{"formula": "rhombohedral ZnIn2S4", "sg": "R3m", "xc": "r2SCAN+rVV10", "mass density [g/cm^3]": 4.42, "energy above the lowest-energy combination of other phases [meV atom⁻¹]": 79, "energy of cohesion [eV per atom]": 3.50, "expt.": "density 4.38 g/cm³ ((III)a layered polytype)"}
{"formula": "manganese selenite", "sg": "Pnma", "xc": "r2SCAN+rVV10", "mass density [g/cm^3]": 4.99, "energy above the lowest-energy combination of other phases [meV atom⁻¹]": 110, "energy of cohesion [eV per atom]": 4.33}
{"formula": "Ti2Fe3Ge", "sg": "P63/mmc", "xc": "r2SCAN", "mass density [g/cm^3]": 6.93, "energy above the lowest-energy combination of other phases [meV atom⁻¹]": -14, "energy of cohesion [eV per atom]": 4.92, "DOS(EF) [per eV per atom]": 0.38}
{"formula": "CrMnPt6", "sg": "P4/mmm", "xc": "r2SCAN", "mass density [g/cm^3]": 17.80, "energy above the lowest-energy combination of other phases [meV atom⁻¹]": 4, "energy of cohesion [eV per atom]": 5.52, "DOS(EF) [per eV per atom]": 1.13}
{"formula": "W3Al2C", "sg": "P4132", "xc": "r2SCAN", "mass density [g/cm^3]": 12.74, "energy above the lowest-energy combination of other phases [meV atom⁻¹]": 112, "energy of cohesion [eV per atom]": 6.49, "DOS(EF) [per eV per atom]": 0.46}
{"formula": "Cd31VSe32", "sg": "C2/m", "xc": "r2SCAN", "mass density [g/cm^3]": 6.87, "energy above the lowest-energy combination of other phases [meV atom⁻¹]": 104, "energy of cohesion [eV per atom]": 2.52, "DOS(EF) [per eV per atom]": 0.10}
{"formula": "Al4Bi3As", "sg": "I-42m", "xc": "r2SCAN+rVV10", "mass density [g/cm^3]": 5.74, "energy of cohesion [eV per atom]": 3.32}
{"formula": "TiSi2O6", "sg": "C2/c", "xc": "r2SCAN", "mass density [g/cm^3]": 3.17, "energy above the lowest-energy combination of other phases [meV atom⁻¹]": 24, "energy of cohesion [eV per atom]": 6.55}
{"formula": "K2PuO4", "sg": "I4/mmm", "xc": "r2SCAN", "mass density [g/cm^3]": 5.30, "energy above the lowest-energy combination of other phases [meV atom⁻¹]": -35, "energy of cohesion [eV per atom]": 4.80}
{"formula": "Mn2TiSe4", "sg": "Cm", "xc": "r2SCAN", "mass density [g/cm^3]": 5.33, "energy above the lowest-energy combination of other phases [meV atom⁻¹]": 47, "energy of cohesion [eV per atom]": 4.08, "DOS(EF) [per eV per atom]": 0.10}
{"formula": "Sc10Ge3Te3", "sg": "P-62m", "xc": "r2SCAN+rVV10", "mass density [g/cm^3]": 5.16, "energy above the lowest-energy combination of other phases [meV atom⁻¹]": 49, "energy of cohesion [eV per atom]": 4.82, "DOS(EF) [per eV per atom]": 0.53}
{"formula": "Mg4HgS5", "sg": "R3m", "xc": "r2SCAN", "mass density [g/cm^3]": 3.26, "energy above the lowest-energy combination of other phases [meV atom⁻¹]": 38, "energy of cohesion [eV per atom]": 3.56}
{"formula": "MgPdAu4", "sg": "C2/m", "xc": "r2SCAN", "mass density [g/cm^3]": 15.06, "energy above the lowest-energy combination of other phases [meV atom⁻¹]": 28, "energy of cohesion [eV per atom]": 3.56, "DOS(EF) [per eV per atom]": 0.28}
{"formula": "Pu2B3C2", "sg": "Cmmm", "xc": "r2SCAN", "mass density [g/cm^3]": 10.48, "energy above the lowest-energy combination of other phases [meV atom⁻¹]": 46, "energy of cohesion [eV per atom]": 6.20, "DOS(EF) [per eV per atom]": 0.52}
{"formula": "CuFeO(PO4)", "sg": "Pnma", "xc": "r2SCAN+U", "mass density [g/cm^3]": 4.40, "energy above the lowest-energy combination of other phases [meV atom⁻¹]": -12}
{"formula": "NaCl-type zirconium monoarsenide", "xc": "r2SCAN", "mass density [g/cm^3]": 6.78, "energy above the lowest-energy combination of other phases [meV atom⁻¹]": 65, "energy of cohesion [eV per atom]": 5.55, "DOS(EF) [per eV per atom]": 0.50}
{"formula": "ScHf", "sg": "P-6m2", "xc": "PBEsol", "mass density [g/cm^3]": 8.35, "energy above the lowest-energy combination of other phases [meV atom⁻¹]": 22, "DOS(EF) [per eV per atom]": 1.48}
{"formula": "MnCd12As23", "sg": "P1", "xc": "r2SCAN+rVV10", "mass density [g/cm^3]": 5.80, "energy above the lowest-energy combination of other phases [meV atom⁻¹]": 71, "energy of cohesion [eV per atom]": 2.58}
{"formula": "NdMgCu4", "sg": "F-43m", "xc": "r2SCAN", "mass density [g/cm^3]": 7.31, "energy above the lowest-energy combination of other phases [meV atom⁻¹]": 0, "DOS(EF) [per eV per atom]": 0.44}
{"formula": "Ag2CdSiTe2Se2", "sg": "C2", "xc": "r2SCAN+rVV10", "mass density [g/cm^3]": 5.73, "energy of cohesion [eV per atom]": 3.15}
{"formula": "Sr3Ni2Ga3", "sg": "Cmcm", "xc": "r2SCAN", "mass density [g/cm^3]": 5.18, "energy above the lowest-energy combination of other phases [meV atom⁻¹]": 74, "energy of cohesion [eV per atom]": 3.26, "DOS(EF) [per eV per atom]": 0.51}
{"formula": "thallium indium disulfide-III", "xc": "r2SCAN", "mass density [g/cm^3]": 6.59, "energy above the lowest-energy combination of other phases [meV atom⁻¹]": -21, "energy of cohesion [eV per atom]": 3.30}
{"formula": "Li2SiS3", "sg": "Cmc21", "xc": "r2SCAN+rVV10", "mass density [g/cm^3]": 1.98, "energy above the lowest-energy combination of other phases [meV atom⁻¹]": -14, "energy of cohesion [eV per atom]": 4.09, "expt.": "density 1.97 g/cm³ (equilibrium orthorhombic, calculated from lattice parameters)"}
{"formula": "NbSn", "sg": "P213", "xc": "r2SCAN", "mass density [g/cm^3]": 8.69, "energy above the lowest-energy combination of other phases [meV atom⁻¹]": 58, "energy of cohesion [eV per atom]": 4.92, "DOS(EF) [per eV per atom]": 0.41}